B3LYP-D4/C-PCM with no outer waters run on aqueous [Al(HSO3)(OH)(H2O)4]⁺, octahedral, singlet, ligand bound by 1 O, protonated at O; ligand, in any protonation state: sulfite finished: O–H bond length for the most positively charged H = 0.972 Å, zero-point energy = 363.2 kJ/mol, number of atoms directly bonded to the aluminum atom = 6
B2GP-PLYP-D3(BJ)//ωB97X-D3(BJ) run on gas-phase dissociative electron attachment e⁻ + SiCpH3 → SiCpH2 + H⁻ (remark: not checked against measurements) finished: thermodynamic energy threshold E_thr at 0 K = 3.31 eV
HSE06 ΔSCF on r²SCAN+rVV10 geometries run on hydroxylated α-quartz SiO2(0001) (9.7 geminal OH/nm²), Cl atom (bonded to B; one of 3 alike) of intact adsorbed BCl3, coverage 0.70 × 10¹⁴ cm⁻² (remark: its lab check passed, but had no case like this) finished: Cl 2p3/2 core ionization energy (relative to the vacuum level of the surface with no adsorbate, calibrated using one experimental peak) = 204.86 eV
DFT-r2SCAN run on diamond:N (Fd-3m host, 0.781% N occupancy of the C sites, 1.4×10²¹ dopants per cm³), non-SOC calculation, ordered array of charge-neutral dopants, undoped r2SCAN cell parameters, dopant point group 3m (remark: not checked against measurements) finished: E_V(doped) − E_V(undoped) with the host cores aligned = -0.010 eV, band-unfolding weight of the VBM state = 97 %, atom-projected weight of N at the valence band edge E_V = 2.1 %, spin splitting at the top of the valence band (E_minority − E_majority) = 0.022 eV, doping-induced conduction band edge shift (aligned at the host cores) = -0.055 eV, retained spectral weight at the conduction band minimum (CBM) = 82 %
a collision-limit estimate on ωB97M(2)//PBE0-D3(BJ) with Lindemann falloff run on gas-phase reaction CH3C(CH2)CH3 → CH3C(CH2)CH2 + H (remark: not checked against measurements) finished: log10 of the upper-bound rate coefficient in s⁻¹ (300 °C, 100 Pa N2 buffer gas) = -16.4
DFT-HSE06 run on tetragonal polymorph of HfO2 (P42/nmc) with 6.25% of its cation sites taken by La and 6.25% by Ta, cell and ions relaxed to zero stress, single Hf28La2Ta2O64 SQS cell (remark: not checked against measurements; the tetragonal cell is distorted, and is tetragonal only on average) finished: calculated energy band gap (counting any defect levels) = 5.5 eV
HSE06+rVV10 on r²SCAN+rVV10 geometries run on single Ni atom on free-standing graphene with a V_C monovacancy, 2% biaxial tensile strain (remark: the same calculation in r2SCAN+rVV10 missed its lab check) finished: binding energy at the most stable site, relative to the free atom (positive = bound) = 6.37 eV, energy at the penetration transition state, referenced to the free atom = -4.65 eV, energy of the lowest-energy site referenced to the adatom on the pristine sheet = -5.58 eV, ΔE_TS for passing through the sheet (ref. adatom on pristine sheet) = -3.87 eV
DFT-r2SCAN run on vacant O site near the boundary between non-crystalline Al2O3 and non-crystalline In3GaZn2O8, a-Al2O3 side, 3.3 Å from interface 1, site with 4 Al nearest neighbors (remark: one site in one model; one charge is only metastable; not converged with the cell's size; a lower structure may be missing; the same calculation in HSE06 missed its lab check) finished: +2/0 trap level above the valence band edge of amorphous In3GaZn2O8 = 2.95 eV
r²SCAN on HSE06 geometries run on gallium nitride GaN, Li-for-Ga substitution, charge 0, spin 1, about Cs symmetry, nucleus: Ga with 4 N at 1.89 to 1.97 Å, 3.86 Å from the atom with the most spin, mean of 2 alike (remark: the isotropic part lacks core polarization; in a test radical the isotropic part was over 25% off the all-electron value) finished: ⁶⁹Ga isotropic hyperfine coupling = -10.4 MHz, Ga-69 dipolar hyperfine constant A_dip (A∥ = A_iso + 2A_dip) = 0.27 MHz
rev-vdW-DF2//r²SCAN+rVV10 run on CuCl2(001), reaction Cu* + 2 Cl* + Hacac(g) → Cu vacancy + CuCl(acac)(g) + HCl(g) at a top Cu atom (originally bonded to 4 Cl), 1.67 nm² cell (remark: r2SCAN+rVV10 missed its lab check on which materials etch; a lower magnetic state may exist; its electronic state is in doubt) finished: overall reaction energy, normalised to the number of atoms removed = 2.53 eV
harmonic transition-state theory on optB88-vdW//rev-vdW-DF2 run on the reaction CH2OH* → CH2* + OH* on Ir(211) (remark: the same calculation in rev-vdW-DF2 missed its lab check on barriers) finished: log10(k_1/s⁻¹), forward step, T = 200 °C = 9.1, log10(k_1/s⁻¹), forward step, T = 300 °C = 9.9, log10(k_1/s⁻¹), forward step, T = 400 °C = 10.5, log10 of the reverse rate coefficient in s⁻¹ per surface site at 300 °C, for unit coverages of the reacting species = 1.5
r²SCAN+rVV10//rev-vdW-DF2 run on sublimation 1/3 Sn3(Me)6S3(s) → SnC2H6S(g), crystalline molecular solid, P21/c symmetry, primitive-cell Z = 8 (remark: the same calculation in rev-vdW-DF2 missed its lab check on differences between like compounds) finished: electronic sublimation energy (no vibrational corrections) = 223.4 kJ/mol, ΔH_subl at 298 K (est., static energy less 2RT) = 218.5 kJ/mol